At the r²SCAN level, tetragonal Er2SbO2 in I4/mmm shows a density of states within about 0.2 eV of the Fermi energy of 0.194 states/eV per atom, a spin polarization near the Fermi level of -36.84 % and a largest atomic spin magnetic moment of 2.926 Bohr magnetons.